{"formula": "amorphous InGaZnO4 cooled from the melt at 3 K/ps", "case": "Ga atom (bonded to 4 O; 3.68 Å from the defect) at an O vacancy holding one H (charge +1; as H on metal; the missing O was bonded to 2 In, 1 Ga and 1 Zn; nearest metals Ga at 1.6 Å, Zn at 2.0 Å, In at 2.2 Å, In at 2.6 Å and Zn at 3.3 Å)", "xc": "r2SCAN", "remark": "not checked against measurements; a learned potential made the glass; without the cell's charged background, about 0.2 eV higher per unit of positive charge; with the core hole its sign may differ", "initial-state Ga 1s binding-energy shift (relative to its element's mean in the defect-free film) [eV]": 0.09, "initial-state Ga 1s binding-energy shift (relative to the same atom without the defect) [eV]": 0.09}
{"formula": "Au(111) with its terrace covered by 0.9 Cl per nm²", "case": "etch step *Au + *Cl → AuCl(g) (the Au is an adatom, and takes Cl from the terrace), periodic surface cell, 1.16 nm² in area", "xc": "r2SCAN+rVV10", "zero-point correction to the activation barrier [eV]": 0.00, "zero-point correction to the reaction energy (to the separated products) [eV]": -0.02}
{"formula": "amorphous In-Zn oxide (In:Zn = 2:1)", "case": "Zn atom (with a share of the trapped electrons; neighbours O at 2.02, 2.04 and 2.11 Å; nearest metal In at 2.65 Å; 3.28 Å from the defect) at interstitial H (charge -1; as a hydroxyl; nearest metals In at 2.5 Å, Zn at 2.6 Å, In at 2.7 Å, In at 2.9 Å and In at 2.9 Å)", "xc": "r2SCAN", "remark": "a learned potential made the glass; it may ionize in a larger cell; metals trap two of the electrons, and in HSE06 such forms are almost never as stable as charge +1; includes a lasting rearrangement of the glass", "gain of s electrons in the atom's sphere (relative to the same atom without the defect)": 0.05}
{"formula": "the reaction acac* + NH3* → Hacac* + NH2* on Rh(211)", "case": "Hacac: acetylacetone (enol), acac: acetylacetonate", "xc": "harmonic transition-state theory on optB88-vdW//rev-vdW-DF2", "remark": "the same calculation in rev-vdW-DF2 missed its lab check on barriers", "log10 of the backward rate constant in s⁻¹ (300 °C, per site at unit coverages)": 4.8}
{"formula": "pristine bixbyite-type Y2O3(111)", "case": "Cl atom (bonded to 3 Y of the surface) of reacted MoO2Cl2 (split into ClMoO2 (on O and Y) and Cl (on Y)), coverage 0.52 × 10¹⁴ cm⁻²", "xc": "r2SCAN ΔSCF on r2SCAN+rVV10 geometries", "remark": "its lab check passed, but had no case like this; other products may be lower", "core-level Cl 2p3/2 binding energy (from the vacuum level of the adsorbate-free surface, calibrated to one measured line) [eV]": 203.18}
{"formula": "single gas-phase pair of neutral Ni and Cs atoms", "case": "lowest electronic state found, head-on collision, vs. center-of-mass energy", "xc": "scalar-relativistic MP2", "remark": "not checked against measurements", "distance of closest approach (at 30 eV) [Å]": 1.337, "distance of closest approach (at 100 eV) [Å]": 1.089, "distance of closest approach (at 300 eV) [Å]": 0.870, "distance of closest approach (at 1000 eV) [Å]": 0.636}
{"formula": "gaseous HfF3(SMe2)", "case": "name: (dimethyl sulfide)trifluorohafnium", "xc": "ωB97M-V//ωB97X-D3(BJ)", "remark": "not checked against measurements", "adiabatic ionization energy [eV]": 5.63}
{"formula": "the Ru adatom on Ru/Si-terminated CsCl-type RuSi(110)", "case": "ideal cut", "xc": "r2SCAN + transition-state theory with r2SCAN vibrations", "remark": "this method missed its lab check on pure metals' adatoms; its lowest form is Ru on Si's site plus Si adatom; uses lower magnetic states in which it wasn't relaxed", "log10 of the defect's own diffusion coefficient in cm²/s at 300 °C (across [001])": -14.2, "log10 of the surface mass-transport diffusivity δD in cm³/s at 100 °C (across [001], stoichiometric crystal)": -68.9, "log10 of the surface mass-transport diffusivity δD in cm³/s at 300 °C (across [001], stoichiometric crystal)": -48.0, "log10 of the surface mass-transport diffusivity δD in cm³/s at 400 °C (across [001], stoichiometric crystal)": -42.2}
{"formula": "pristine W(110)", "case": "surface W atom (bonded to 10 W, and to C and Mo of the adsorbate; level with the adsorbate-free surface's top heavy atom; one of 3 alike) beside reacted Mo(CO)6 (split into C5MoO5 (on W) and CO (on W)), coverage 0.88 × 10¹⁴ cm⁻²", "xc": "PBEsol ΔSCF on r2SCAN+rVV10 geometries", "remark": "its lab check passed, but had no case like this; other products may be lower", "core-level W 4f7/2 binding energy (from the Fermi level, calibrated to one measured line) [eV]": 31.15, "core-level W 4f7/2 binding-energy shift (relative to the substrate's own line) [eV]": -0.24}
{"formula": "a 2-atom Pt cluster on bare WC(0001), ending in W", "case": "lowest form found, unreacted with the surface", "xc": "RPBE", "remark": "the same calculation in r2SCAN+rVV10 missed its lab check", "binding energy per atom against isolated adatoms (positive if bound) [eV]": -0.03, "energy to detach one atom as an isolated adatom [eV]": -0.05, "energy per atom relative to the bulk metal [eV]": -0.83, "binding energy per atom against free atoms (positive if bound) [eV]": 5.66}
{"formula": "gaseous AsO(OH)", "case": "name: hydroxooxoarsenic", "xc": "ωB97M-V//ωB97X-D3(BJ)", "change in the cation's energy on relaxing from the neutral's geometry [eV]": -0.28, "change in the anion's energy on relaxing from the neutral's geometry [eV]": -0.26}
{"formula": "gaseous AlHBr", "case": "name: bromohydridoaluminium", "xc": "r2SCAN-D4//ωB97X-D3(BJ)", "remark": "not checked against measurements", "vertical ionization energy [eV]": 8.29, "vertical electron affinity [eV]": 1.05, "adiabatic electron affinity [eV]": 1.50, "anion vertical detachment energy [eV]": 1.87}
{"formula": "MnP-type PdSi(010) with one adsorbed H atom per cell", "case": "137 Å² surface cell", "xc": "r2SCAN + Boltzmann transport", "remark": "this method missed its lab check on pure metals", "diffuseness 1 - p of electron scattering (share of drift momentum lost, 0 if specular)": 0.636, "added resistivity times thickness per surface of a thick film (averaged over current directions) [μΩ cm nm]": 14.62, "added resistivity times thickness per surface of a thick film (current along [100]) [μΩ cm nm]": 12.09, "added resistivity times thickness per surface of a thick film (current along [001]) [μΩ cm nm]": 17.15, "diffuse-scattering cross-section per defect [Å²]": 25.7, "rise in resistivity times thickness over the clean surface's, scaled to one defect per nm² [μΩ cm nm]": 5.92}
{"formula": "adatom of H on free-standing monolayer WSe2 (2H) under 4% biaxial tension", "xc": "r2SCAN+rVV10", "remark": "depends on the cell's size; the same atoms are lower as another defect; such values missed their lab check", "transition level above valence band (+1/0) [eV]": 0.61, "transition level below conduction band (+1/0) [eV]": 0.51, "transition level relative to the vacuum level (+1/0) [eV]": -4.79, "transition level above valence band (0/-1) [eV]": 1.28, "transition level below conduction band (0/-1) [eV]": -0.17, "transition level relative to the vacuum level (0/-1) [eV]": -4.12}
{"formula": "dissociation of adsorbed cyclo[C(C(CH3)2)CHCHC(CH3)CHCH] into cyclo[C(C(CH2)(CH3))CHCHC(CH3)CHCH]* and H* on Ru(0001)", "xc": "rev-vdW-DF2", "C-H distance in the transition state (breaking bond) [Å]": 1.52, "magnitude of the transition state's imaginary frequency (rigid slab) [cm-1]": 941, "net Bader charge on the adsorbate in the transition state [e]": -0.56, "zero-point correction to the forward barrier [eV]": -0.15}
{"formula": "α-cristobalite SiO2(101) with single silanols (one OH per surface Si) at 4.9 per nm²", "case": "reaction Zr-O-H* + HfCl4 → Zr-O-HfCl3* + HCl (next cycle's ligand exchange; following O-H* + ZrCl4 → O-ZrCl3* + HCl and then O-ZrCl3* + H2O → O-ZrCl2(OH)* + HCl and then O-ZrCl2(OH)* + H2O → O-ZrCl(OH)2* + HCl and then O-ZrCl(OH)2* + H2O → O-Zr(OH)3* + HCl; the grafted Zr is bonded to one O and one OH of the surface), slab model with a 1.63 nm² lateral cell", "xc": "rev-vdW-DF2//r2SCAN+rVV10", "remark": "not checked against measurements", "adsorption energy before reaction (negative if bound) [eV]": -1.75, "reaction energy (from the separated reactants to the separated products) [eV]": -0.52, "reaction energy (from the separated reactants to the separated products, at the best site found) [eV]": -0.59, "reaction energy (from the separated reactants to the adsorbed products, before desorption) [eV]": -0.65, "desorption energy of the gaseous product [eV]": 0.12}
{"formula": "OH adsorbed on a free monolayer of h-BN", "case": "coverage 0.74 per nm², intact", "xc": "r2SCAN+rVV10", "net Bader charge on the adsorbate [e]": -0.55, "vacuum level shift on adsorption [eV]": 0.02, "magnitude of the adsorbate's Hirshfeld spin moment [μB]": 0.33}
{"formula": "bare Ir(111)", "case": "surface Ir atom (bonded to 9 Ir, and to O of the adsorbate; 0.1 Å above the adsorbate-free surface's top heavy atom) beside the adsorbed product of the step MoO2Cl* → MoO2* + Cl* (earlier: MoO2Cl2 dissociates at its bond to Cl), coverage 0.98 per nm²", "xc": "PBEsol ΔSCF on r2SCAN+rVV10 geometries", "remark": "its lab check passed, but had no case like this; the product may have lower forms", "core-level Ir 4f7/2 binding energy (from the Fermi level, calibrated to one measured line) [eV]": 60.72, "core-level Ir 4f7/2 binding-energy shift (relative to the substrate's own line) [eV]": -0.09}
{"formula": "interstitial O in amorphous In-Ga oxide (In:Ga = 1:5)", "case": "at a site where it rests at charge 0 as a peroxide ion, with O bonded to Ga at 1.99 Å, Ga at 2.07 Å, and O bonded to Ga at 1.88 Å, Ga at 2.34 Å", "xc": "HSE06 (relaxed in HSE06)", "remark": "a learned potential made the glass; not checked against measurements, and a related check on crystals missed; one site in one model", "transition level above valence band (0/-2) [eV]": 1.19}
{"formula": "GaN", "case": "Cr_Ga center, net magnetization 3 μB (q = 0), 4 μB (q = -1)", "xc": "DD-r2SCAN", "remark": "such values missed their lab check", "vertical photoionization energy (electron release from charge -1) [eV]": 1.19, "vertical emission energy if radiative (hole capture at charge -1) [eV]": 2.50}
{"formula": "a-InGaO (In:Ga = 1:2)", "case": "Ga atom (bonded to 5 O; 3.75 Å from the defect) at interstitial H (charge -1; as H on metal; nearest metals In at 1.9 Å, In at 1.9 Å, Ga at 2.7 Å, Ga at 2.8 Å and Ga at 3.3 Å)", "xc": "LAK on r2SCAN geometries", "remark": "such values missed their lab check; a learned potential made the glass; usually not the lowest form at this charge", "quadrupole coupling C_Q of ⁷¹Ga [MHz]": 23.4}
{"formula": "gaseous Se(SMe)2", "xc": "PBE0-D3(BJ)", "dipole moment [D]": 0.93, "HOMO energy [eV]": -6.65, "computed HOMO-LUMO gap [eV]": 5.44, "zero-point energy [kJ/mol]": 205.9, "standard entropy at 298 K [J/(mol K)]": 382, "harmonic wavenumber of the strongest infrared band [cm-1]": 3056}
{"formula": "vitreous Si2N2O", "case": "reaction Si-O + H2O → Si-OH + H-O of one molecule with one Si-O bond, lowest identified by screening such bonds", "xc": "PBE0-D3(BJ) on r2SCAN+rVV10 geometries", "remark": "the same calculation in r2SCAN+rVV10 missed its lab check on reaction energies; a learned potential made the glass", "reaction energy (from the free gas and the empty glass, negative if favourable) [eV]": -0.92}
{"formula": "bare Mo(110) surface", "case": "reaction MoOF4 → MoOF3* + F* at a full inhibitor layer of (dimethylamino)trimethylsilane (bound by SiMe3(NMe2) → SiC5H14N* + ½ H2; 2.0 per nm²), 1.54 nm² of surface per supercell", "xc": "optB88-vdW//r2SCAN+rVV10", "remark": "not checked against measurements; the inhibitors move aside, over an unknown barrier", "transition-state energy (relative to the separated reactants) [eV]": -3.09, "activation barrier (from the adsorbed state) [eV]": 0.07, "reaction energy (from the separated reactants to the adsorbed products) [eV]": -3.18}
{"formula": "AuAl2", "sg": "Fm-3m", "case": "fluorite-type structure, in tension along [100], other stresses relaxed", "xc": "r2SCAN", "remark": "this method missed its lab check; in r2SCAN an instability sets in before the peak", "ideal tensile strength (first peak of the true stress) [GPa]": 21.1, "ratio of the ideal strength to the Young's modulus": 0.268}
{"formula": "F occupying the oxygen site in amorphous 2:1:2 In-Ga-Zn oxide", "case": "averaged over sites, Fermi level at E_C, chemical potentials from ½F2 and ½O2", "xc": "HSE06", "remark": "a learned potential made the glass; not checked against measurements; some sites trap no further electrons", "formation energy (charge +1) [eV]": -0.97}
{"formula": "the gas-phase dissociation NCl2Br → NClBr + Cl", "xc": "ωB97M-V//ωB97X-D3(BJ)", "remark": "not checked against measurements", "bond dissociation energy at 0 K [eV]": 1.55}
{"formula": "monoclinic (P21/c) ZrO2 with Si on 6.25% of the cation sites", "case": "clamped to the polar phase's (001) plane at +3% biaxial strain, in its own lowest orientation, one quasi-random Zr30Si2O64 cell", "xc": "HSE06 on r2SCAN+rVV10 geometries", "remark": "not checked against measurements", "computed band gap (counting any defect levels) [eV]": 5.28}
{"formula": "initially clean Cu(111) with 18.2 H atoms added per nm²", "case": "recoil ejection of H from the surface, outermost H atom with 3 H-Cu bonds to the surface, 2.491 eV recoil along the outward surface normal, 0.66 nm² cell, 0 K, single trajectory", "xc": "r2SCAN molecular dynamics", "rise of the H (at 2.55 fs) [Å]": 0.54, "rise of the H (at 5.75 fs) [Å]": 1.06, "rise of the H (at 10.77 fs) [Å]": 1.58, "rise of the H (at 16.95 fs) [Å]": 2.01}
{"formula": "zinc-blende GaAs", "sg": "F-43m", "case": "K on Ga's site, charge -2, K relaxed off the site, no free-carrier scattering, 1e20 defects/cm³", "xc": "HSE06 (partly with r2SCAN force constants) + T-matrix and Boltzmann transport", "remark": "the same calculation in r2SCAN missed its lab check on dopants that give free carriers; the defect's scattering is probably a little low; from a small supercell, whose images affect the defect strongly; rough, as an atom is too loosely held to be harmonic", "lattice thermal conductivity at 300 K (free paths limited by boundaries to 20 nm) [W/(m K)]": 4.85, "lattice thermal conductivity at 300 K (free paths limited by boundaries to 100 nm) [W/(m K)]": 8.12, "lattice thermal conductivity at 300 K (free paths limited by boundaries to 1000 nm) [W/(m K)]": 11.7}
{"formula": "clean TiN(100) surface", "case": "C atom (in C4F6; bonded to F and 2 C; one of 2 alike) of reacted octafluorocyclobutane (split into C4F6 (on Ti) and 2 × F (on Ti)), coverage 0.86 × 10¹⁴ cm⁻²", "xc": "PBEsol ΔSCF on r2SCAN+rVV10 geometries", "remark": "its lab check passed, but had no case like this; other products may be lower; a charge-transfer final state, so the main line may lie higher", "core-level C 1s binding energy (from the Fermi level, calibrated to one measured line) [eV]": 287.81}
{"formula": "F occupying the oxygen site in amorphous 2:1:3 In-Ga-Zn oxide", "case": "where the host O had bonds of 1.87 Å to Ga and 1.97, 2.02 and 2.20 Å to Zn, Fermi level at the bottom of the conduction band, with respect to 1/2 F2 and 1/2 O2", "xc": "HISS", "remark": "a learned potential made the glass; not checked against measurements; one site in one model; includes a lasting rearrangement of the glass", "formation energy (charge -1) [eV]": 0.00}